Computed values

We ran r2SCAN+SOC on ordered Cs$_{0.4}$Na$_{0.6}$H (#12) and found that its formation energy per atom is -0.25 eV per atom. We ran r²SCAN on BeMgCd2Te2Se2 (Cmm2) and found that its formation energy per atom is -0.76 eV per atom.